O vacancy with added 2 F near the interface of SiO2 on the polar faces of 4H-SiC, 0.7 Å into the amorphous SiO2 from interface 2, the C face, (000-1), of 4H-SiC against SiO2; r2SCAN meta-GGA (remark: one site in one model; a metastable level in HSE06; its depth differs with its charge; the same calculation in HSE06 missed its lab check); ε(0/-1) − E_VBM, 4H-SiC: 2.04 eV; ε(-1/-2) − E_VBM, 4H-SiC: 2.09 eV